First-principles data

With HSE06 on r2SCAN geometries, we obtain for a Ga atom (bonded to 4 O; 1.85 Å from the defect) at an O vacancy (charge +2; the missing O was bonded to 2 Ga and 1 Zn; nearest metals Ga at 1.9 Å, Zn at 1.9 Å, Ga at 2.0 Å, Zn at 3.2 Å and Zn at 3.3 Å) in a-InGaZnO4 obtained at a quenching rate of 3 K ps⁻¹ (remark: such values missed their lab check; a learned potential made the glass; the sign means little, as η is near 1) a ⁷¹Ga quadrupole coupling C_Q (eQV_zz/h) of 15.2 MHz.